{"formula": "NbCo2NiSi5", "sg": "P3m1", "case": "+1% uniaxial strain along [1-100]", "xc": "PET-MAD-S 1.6 (machine-learned potential)", "V/N [Å3/atom]": 13.5}